Simulation summary

- trigonal CaO₆PbSe (P312, no. 149): r²SCAN electron effective mass 0.41 electron masses
- monoclinic CdLi₂SeSiTe₃ (Cm, no. 8): r²SCAN (remark: doubtful) electron effective mass 0.26 electron masses
- monoclinic Pb₅Se₆Sr (C2/m, no. 12): r²SCAN electron effective mass 0.20 electron masses
- triclinic AgAuBr₂Cl₂ (P-1, no. 2): rVV10 (remark: doubtful: the gap is so narrow that the bands may be inverted) electron effective mass 1.07 electron masses
- tetragonal lithium yttrium fluoride (LiYF₄) (P4/mmm, no. 123): LDA (remark: doubtful) electron effective mass 1.10 electron masses
- orthorhombic AlCd₂NO₂ (Cmc2₁, no. 36): r²SCAN electron effective mass 0.25 electron masses
- Mg2Cd4S3Se3 (P3m1): LDA electron effective mass 0.12 electron masses
- KSc2NbO6 (C2/m): MGGAC (remark: doubtful) electron effective mass 1.68 electron masses
- orthorhombic Al₃AsBSb₃ (Amm2, no. 38): mBJ electron effective mass 0.19 electron masses
- orthorhombic CsI₃Zn (Cmc2₁, no. 36): PBEsol electron effective mass 0.31 electron masses
- orthorhombic Al₃As₂Sb (Cmc2₁, no. 36): r²SCAN (remark: doubtful) electron effective mass 0.33 electron masses
- tetragonal AlBeSe₄Tl (I-4, no. 82): r²SCAN electron effective mass 0.17 electron masses
- orthorhombic Cs₃Hg₂Rb₃Te₃Zn (Imm2, no. 44): LDA (remark: doubtful) electron effective mass 0.33 electron masses
- trigonal Ca₃O₈Zn₅ (P3m1, no. 156): LDA electron effective mass 0.26 electron masses
- trigonal ILiMgTe (P3m1, no. 156): PBEsol electron effective mass 0.20 electron masses
- tetragonal AlB₄N₅ (I-4, no. 82): rev-vdW-DF2 electron effective mass 0.42 electron masses
- monoclinic AsAu₂Cs₃KP (Pm, no. 6): HSE06 (remark: doubtful) electron effective mass 0.40 electron masses
- rhombohedral AgAsSr₂ (R-3m, no. 166): rMS-RPBEl electron effective mass 0.27 electron masses
- rhombohedral F₆LaRh (R-3, no. 148): N12 (remark: doubtful) electron effective mass 2.86 electron masses
- MgGeTe2 (R-3m): LDA (remark: doubtful: the gap is so narrow that the bands may be inverted) electron effective mass 0.19 electron masses
- rhombohedral Mg₄S₅Zn (R-3m, no. 166): r²SCAN electron effective mass 0.38 electron masses
- orthorhombic K₂S₂Te (Cmc2₁, no. 36): HISS electron effective mass 0.46 electron masses
- trigonal I₆Na₂Te (P-31m, no. 162): rVV10 (remark: doubtful: two programs disagree under rVV10) electron effective mass 0.60 electron masses
- orthorhombic distrontium silicate (Sr₂SiO₄) (Fddd, no. 70): PBEsol electron effective mass 0.42 electron masses
- Na2Li2CaP2 (R-3m): SG4 electron effective mass 0.44 electron masses
- rhombohedral As₂BeCs₂Rb₂ (R-3m, no. 166): PBEsol electron effective mass 0.26 electron masses
- monoclinic BeCd₂S₃SeZn (Pm, no. 6): mBEEF electron effective mass 0.21 electron masses
- monoclinic GeP₆Si₂Zn₃ (C2, no. 5): LDA electron effective mass 0.20 electron masses
- monoclinic Cd₂ClI₂MgSb (Pm, no. 6): r²SCAN electron effective mass 0.24 electron masses
- SnB2O3F2 (P31m): rVV10 electron effective mass 1.08 electron masses
- Fr2BaCl4 (I4/mmm): r²SCAN electron effective mass 0.43 electron masses
- orthorhombic AgCd₂GaTe₄ (Pmn2₁, no. 31): SG4 electron effective mass 0.06 electron masses